1. C9H27Si3Sn [R32]: r²SCAN+rVV10 in-plane (ab) electron effective mass 0.64 m_0, electron m* (∥ c) 2.5 m_0
2. Cs$_2$PdPu$_3$O$_{12}$ [C2/m]: r²SCAN shifted to the HSE06 gap calculated onset–gap separation (E$_{onset}$ − E$_{gap}$) 0.45 eV, direct absorption onset at α = 10 μm⁻¹ 1.43 eV, direct absorption coefficient at 589 nm 24 per μm, ideal solar cell efficiency for a 0.5 μm thick absorber with direct absorption only 19.5 %
3. LaNiRh$_2$ [R-3m]: r²SCAN bandwidth of hyperbolic dispersion 0.00 eV, average imaginary part of the interband relative permittivity (800–2500 nm) 59
4. TaMoIr$_2$ [P4/mmm]: r²SCAN tantalum 5d occupation number per atom 3.9, band center ε_5d − E$_F$ of occupied Ta states -2.95 eV, molybdenum 4d occupation number per atom 5.2, band center ε_4d − E$_F$ of occupied Mo states -2.70 eV, iridium 5d occupation number per atom 7.9, band center ε_5d − E$_F$ of occupied Ir states -3.33 eV